First-principles data

With r2SCAN meta-GGA, we obtain for NpCsBS₄ (space group P2₁/m) a DOS effective mass md* of the conduction band of 6.4 m_e, a NC (300 K) of 4.1e+20 cm⁻³, an energy separation to the next conduction band of the same spin of 0.00 eV, an energy of the opposite-spin conduction band minimum above the CBM of 0.83 eV, a mh of 2.3 m_e and a hole DOS effective mass of 4.4 m_e.